{"formula": "CoNiCu", "sg": "Imm2", "case": "+3% biaxial strain in the (100) plane, other dimensions held", "xc": "PBEsol", "magnetic moment [μB/atom]": 0.8}